First-principles data

At the PBEsol level, a neutral phosphorus antisite on the chlorine site (P(Cl)) in a sheet of Cl1 P1 W1 (36 atoms/cell) (remark: doubtful) shows a vacuum work function of 6.17 eV.